Zn3Po2Se (space group Cc, #9); r2SCAN+rVV10; shortest Zn–Se bond length: 2.46 angstrom; shortest Zn–Po bond length: 2.70 angstrom
CrF3 (space group Pm-3m, #221); r2SCAN+U; shortest Cr–F bond length: 1.91 angstrom
Ca3Pd4Al2 (space group C2/m, #12); r²SCAN; imaginary dielectric function ε_2 (interband only) at 0.5 eV: 78; imaginary dielectric function ε_2 (interband only) at 0.75 eV: 52; imaginary dielectric function ε_2 (interband only) at 1 eV: 24; imaginary dielectric function ε_2 (interband only) at 1.25 eV: 13; imaginary dielectric function ε_2 (interband only) at 1.5 eV: 9.0; imaginary dielectric function ε_2 (interband only) at 2 eV: 6.1
CdCoIO6 (space group P312, #149); HSE; theoretical bandgap: 3.3 eV
Mn2FeGeN (space group P4/mmm); r²SCAN; manganese 3d occupation number per atom: 5.6; occupied Mn 3d band centre relative to E_F: -3.10 eV; iron 3d occupation number per atom: 6.6; occupied Fe 3d band centre relative to E_F: -2.93 eV; germanium 4s occupation number per atom: 1.6; occupied Ge 4s band centre relative to E_F: -9.37 eV
KGdMnS3 (space group Cmcm, #63); r2SCAN+rVV10; VBM-referenced center of mass of the occupied Mn 3d partial DOS: -2.45 eV; sulfur 3p occupation number per atom: 4.9; VBM-referenced center of mass of the occupied S 3p partial DOS: -2.30 eV
SrPa2Cl11 (space group I4/mcm, #140); r2SCAN+rVV10; magnetization M: 0.0 Bohr magnetons per atom
Hf2Cu2Ga3 (space group C2/m, #12); r²SCAN; average partial charge on hafnium by Bader partitioning: 1.48 e; average partial charge on copper by Bader partitioning: -0.68 e; average partial charge on gallium by Bader partitioning: -0.54 e